r2SCAN predicts that Ca2Rh3Ir (space group R-3m) has a magnetisation of 0.081 T and a spin polarisation at Fermi level of -15 %.
r2SCAN gives PbOsO3 (space group Fd-3m) a nearest neighbours (Os–O) of 1.96 Å and a nearest neighbours (Pb–O) of 2.61 Å.
r2SCAN predicts that LaPt4In6 (space group I-42m) has an electrons per atom (filled shells, La 5d) of 2.0, a band centre from the Fermi level (filled shells, La 5d) of -2.76 eV, an electrons per atom (filled shells, La 4f) of 0.2, a band centre from the Fermi level (filled shells, La 4f) of -1.83 eV, an electrons per atom (filled shells, Pt 5d) of 9.0 and a band centre from the Fermi level (filled shells, Pt 5d) of -3.55 eV.
r2SCAN predicts that BaAu7Ge2 (space group Cmmm) has a states at the Fermi level of 0.27 per eV per atom.